pristine NiAl (110) facet, surface Ni atom (bonded to H, 6 Al and 4 Ni; 0.2 Å below the adsorbate-free surface's top heavy atom) beside reacted B2H6 (split into B2H5 (on Al and Ni) and H (on Ni)), θ = 1.08 nm⁻² by r²SCAN ΔSCF on r²SCAN+rVV10 geometries (remark: its lab check passed, but had no case like this; other products may be lower) → core-level Ni 2p3/2 binding energy (from the Fermi level, calibrated to one measured line) 852.72 eV, core-level Ni 2p3/2 binding-energy shift (relative to the substrate's own line) -0.15 eV, initial-state part of the Ni 2p3/2 shift (relative to the substrate's own line) -0.16 eV, final-state (screening) part of the Ni 2p3/2 shift (relative to the substrate's own line) 0.01 eV
clean NiSi(010) (Pnma setting, b the shortest axis), surface Ni atom (bonded to 4 Si, and to 2 C of the adsorbate; 0.2 Å above the adsorbate-free surface's top heavy atom) beside intact adsorbed hexafluoroacetylacetone (enol), θ = 0.89 nm⁻² by PBEsol ΔSCF on r²SCAN+rVV10 geometries (remark: its lab check passed, but had no case like this; the thin slab distorts; the surface is metastable, as it has a lower form; its calibration, in a metal, may not carry over) → core-level Ni 2p3/2 binding energy (from the Fermi level, calibrated to one measured line) 853.44 eV